Within GGA-PBEsol, ZnCdSn2O6 in R3 is found to have a volume per atom of 12.2 Å3/atom. the orthorhombic WTaSi4(100) surface in #65 (4.6 Å thick layer) was studied in GGA-PBE, where its average nearest-neighbor distance equals 2.577 Å, its slab thickness between the outermost nuclei equals 2.723 Å and its separation of the closest pair of atoms equals 2.544 Å. Within r2SCAN+rVV10, tetragonal SnPbO2 in #99 is found to have a volume per atom of 18.3 Å3/atom. Within vdW-DF-C09, triclinic TiNbCN in #2 is found to have a density of states N(E) averaged over approximately EF ± 0.4 eV of 0.350 states/eV per atom.